First-principles data

Calculations on breakdown of CCH$_{2}$CH$_{2}$CCCHCHC* into CCH$_{2}$CH$_{2}$C* and CCHCHC* on an Ir(111) surface carrying a preadsorbed N layer of 3.9 atoms per nm² (surface cell area 1.03 nm²) with harmonic transition-state theory on r2SCAN+rVV10//rev-vdW-DF2 (remark: the same calculation in rev-vdW-DF2 missed its lab check on clean surfaces' barriers) yield a log10 of the forward rate constant in s⁻¹ at 200 °C of -4.2, a log10 of the forward rate constant in s⁻¹ at 300 °C of -1.2, a log10 of the forward rate constant in s⁻¹ at 400 °C of 1.0 and a log10 of the reverse reaction rate per site in s⁻¹ at unit coverages and 300 °C of -2.2.

With harmonic transition-state theory on RPBE//rev-vdW-DF2, we obtain for the reaction Ru(cyclo[C(CH(CH3)2)CHCHC(CH2)CHCH])(tmm)* → Ru(tmm)* + cyclo[C(CH(CH3)2)CHCHC(CH2)CHCH]* on Ru(0001) (tmm: trimethylenemethane) (remark: an adsorbate's ring lies on the surface, and has nearly left its metal; close to its periodic image, so may depend on the cell's size; the barrier may be too low, as DFT didn't follow the whole path) a log10 of the forward rate constant in s⁻¹ at 200 °C of 4.0, a log10 of the forward rate constant in s⁻¹ at 300 °C of 5.4 and a log10 of the forward rate constant in s⁻¹ at 400 °C of 6.4.

With harmonic transition-state theory on RPBE//rev-vdW-DF2, we obtain for the reaction Rh(CH2CHCHCH2)(Cp)* → Rh(CH2CHCHCH2)* + (Cp)* on Rh(211) precovered with 1.7 (Cp) per nm² (surface cell area 1.78 nm²) (remark: the layer rearranges into a higher form than its reference, and a lower one may exist; the search may have missed a lower arrangement of the layer; may be too fast, as any rise to the separated fragments isn't counted; the reactant is unbound in this method, so this means little) a log10 of the forward rate constant in s⁻¹ at 200 °C of 11.6, a log10 of the forward rate constant in s⁻¹ at 300 °C of 11.8 and a log10 of the forward rate constant in s⁻¹ at 400 °C of 12.0.

With harmonic transition-state theory on optB88-vdW//rev-vdW-DF2, we obtain for the reaction Al(N(CH3)2)(C2H5)2* → Al(C2H5)2* + N(CH3)2* on Al-terminated D023-ZrAl3(110) (remark: the same calculation in rev-vdW-DF2 missed its lab check on barriers; a stray imaginary mode, so a lower structure may lie near; a reactant or product has no intact minimum; further bonds break past the saddle) a log10 of the forward rate constant in s⁻¹ at 200 °C of 7.6, a log10 of the forward rate constant in s⁻¹ at 300 °C of 8.7, a log10 of the forward rate constant in s⁻¹ at 400 °C of 9.5 and a log10 of the reactive sticking probability at 300 °C of 0.0.

Calculations on the reaction Al(N(CH3)2)* → Al* + N(CH3)2* on Al-terminated NiAl(100) with harmonic transition-state theory on r2SCAN+rVV10//rev-vdW-DF2 (remark: the same calculation in rev-vdW-DF2 missed its lab check on barriers) yield a log10 of the forward rate constant in s⁻¹ at 200 °C of 3.7, a log10 of the forward rate constant in s⁻¹ at 300 °C of 5.5, a log10 of the forward rate constant in s⁻¹ at 400 °C of 6.7 and a log10 of the reverse reaction rate per site in s⁻¹ at unit coverages and 300 °C of 1.4.